Relaxed structures from a DFT study of Al on Zr's site next to Sc on Zr's site in ZrO2 (P21/c)

They can include metastable forms, forms that only their symmetry keeps from distorting, and reference structures, such as a clean host or a free molecule. Many lattices were held, and may come from another functional. Learned potentials proposed many of the starting structures, and made any amorphous part.

A supercell with the defect (1 Al, 96 O, 1 Sc and 46 Zr atoms, charge -1, net moment 1 μB), relaxed in HSE06:
144
Lattice="-4.2917 -10.4497 -5.2508 4.2917 -10.4497 5.2508 -11.1685 5.2249 5.2802" pbc="T T T"
Zr -3.402 -10.285 -3.767
O -4.947 -9.115 -2.782
O -4.492 -6.569 -2.486
O -4.525 -11.789 -2.419
O -2.59 -4.269 -1.867
O -2.601 -14.776 -1.827
O -2.623 -9.562 -1.84
O -7.768 -9.546 -1.835
Zr -6.068 -10.664 -1.502
Zr -6.04 -5.43 -1.503
Zr -3.804 -13.292 -1.069
Zr -8.955 -8.057 -1.083
Zr -3.802 -8.07 -1.112
O -2.103 -17.389 -0.782
O -7.267 -12.153 -0.774
O -2.103 -12.165 -0.77
O -12.414 -6.923 -0.754
O -7.251 -6.934 -0.769
O -2.109 -6.929 -0.787
O -0.216 -19.836 -0.253
O -5.38 -14.408 -0.108
O -0.212 -14.42 -0.123
O -10.515 -9.177 -0.111
O -5.372 -9.176 -0.128
O -0.239 -9.178 -0.13
O -10.541 -3.961 -0.103
O -0.246 -3.962 -0.124
O -5.39 -3.949 -0.107
O -10.073 -6.496 0.145
O -4.916 -6.483 0.145
O -4.941 -11.72 0.169
O -3.005 -3.482 0.742
O -3.044 -13.97 0.811
O -8.186 -8.743 0.806
O -3.043 -8.738 0.793
O -13.389 -3.527 0.81
O -8.202 -3.51 0.808
Zr -1.353 -18.075 1.107
Zr -6.5 -12.845 1.124
Zr -1.324 -12.842 1.126
Zr -11.644 -7.624 1.122
Zr -6.48 -7.599 1.121
Zr -1.334 -7.611 1.106
Zr -11.673 -2.388 1.12
Zr -6.478 -2.387 1.103
Zr -1.288 -2.396 1.161
Zr -4.241 -15.46 1.543
Zr 0.903 -15.434 1.546
Zr -9.394 -10.232 1.544
Zr -4.242 -10.225 1.544
Zr 0.901 -10.233 1.529
Zr -9.402 -4.999 1.547
Zr 0.925 -5.003 1.521
Zr -4.209 -4.947 1.501
Zr -4.253 0.218 1.522
O -2.549 -11.36 1.85
O -2.526 -6.113 1.839
O -7.694 -0.892 1.847
O -2.526 -0.896 1.805
O -2.537 -16.598 1.852
O -7.695 -11.358 1.861
O -12.817 -6.129 1.875
O -7.692 -6.124 1.857
O -0.687 -14.356 2.494
O -5.812 -14.336 2.516
O -10.955 -9.116 2.525
O -5.809 -9.107 2.514
O -0.643 -9.107 2.508
O -10.968 -3.875 2.523
O -5.796 -3.874 2.512
O -0.63 -3.882 2.522
O -5.808 1.349 2.508
O -0.213 -11.785 2.734
O -5.365 -17.015 2.766
O -10.512 -11.811 2.772
O -5.368 -11.796 2.784
O -10.498 -6.569 2.779
O -5.364 -6.564 2.786
O -0.204 -6.572 2.762
O -10.531 -1.321 2.776
O -5.359 -1.335 2.759
O -8.624 -14.753 3.412
O -3.485 -14.786 3.434
O -8.629 -9.551 3.438
O -3.471 -9.542 3.424
O 1.733 -9.533 3.396
O -8.63 -4.316 3.431
O -3.452 -4.292 3.399
O -8.635 0.925 3.427
Zr -6.926 -15.901 3.746
Zr -1.755 -10.687 3.733
Zr -1.767 -5.456 3.738
Zr -6.924 -5.446 3.747
Zr -6.945 -0.202 3.733
Zr -12.064 -10.685 3.76
Zr -6.935 -10.688 3.765
Zr -12.083 -5.451 3.753
Zr -12.104 -0.197 3.754
Zr 0.506 -8.086 4.142
Zr -9.875 -13.34 4.18
Zr -4.678 -13.288 4.174
Sc 0.441 -13.288 4.151
Zr -9.82 -8.058 4.178
Zr -4.686 -8.07 4.171
Zr -9.844 -2.825 4.17
Zr -4.681 -2.832 4.162
Zr -9.876 2.457 4.2
O 2.35 -11.915 4.406
O -8.141 -12.172 4.492
O -2.972 -12.163 4.473
O -8.118 -6.927 4.494
O -2.981 -6.92 4.479
O -8.133 -1.699 4.474
O -1.087 -9.175 5.126
O -6.242 -3.959 5.138
O -6.241 -9.189 5.151
O -10.954 -11.763 5.412
O -5.803 -11.729 5.407
O -0.636 -11.701 5.38
O -10.936 -6.5 5.401
O -5.796 -6.506 5.448
O -0.638 -6.493 5.39
O -10.943 -1.27 5.411
O -5.796 -1.267 5.39
O -10.789 3.739 5.634
O -3.9 -8.743 6.046
O 1.237 -8.737 6.04
O -9.08 -3.496 6.046
O -3.916 -3.525 6.047
O -9.065 -8.713 6.07
O -9.012 1.651 6.05
Zr -7.383 -7.569 6.427
Zr -2.2 -7.614 6.36
Zr -7.368 -2.385 6.36
Zr -5.114 -10.211 6.809
Zr -5.128 -5.009 6.817
O -8.567 -11.347 7.113
O -3.425 -6.146 7.121
O -8.526 -6.043 7.117
O -8.557 -0.916 7.129
O -6.665 -9.05 7.782
O -6.741 -3.889 7.753
O -6.328 -6.447 8.156
Al -7.81 -5.201 8.711
